Simulation summary

compound & symmetry & case & method & result \\
\hline
Hg₆SeTe₅ & P3m1 & neutral Hg monovacancy (site 2 of 6), 36-atom cell, from the pure elements & DFT (PBEsol) & formation enthalpy 1.44 eV \\
rock-salt ZrN & Fm-3m & - & LDA (VWN) & mean density of states in a window of roughly ±0.4 eV centred on E_F 0.337 states/eV per atom \\